Simulation summary

trigonal NbSiC2 (P3m1)
functional: r2SCAN+D3(BJ)-ATM
formation enthalpy: -0.06 eV/atom

Hf2TiTaN4 (I-4m2)
functional: PET-MAD-S 1.6 (machine-learned potential)
formation enthalpy: -1.71 eV/atom